Computed values

We ran ωB97X-D3(BJ) on gaseous AsMe2(SiMe3)⁺ (doublet, cation of: dimethyl(trimethylsilyl)arsine) and found that its central atom–ligand distance d(As–C) is 1.919 Å, its interatomic distance d(As-Si) is 2.408 Å, its C–As–C valence angle is 107 deg and its C–As–Si angle is 116 deg.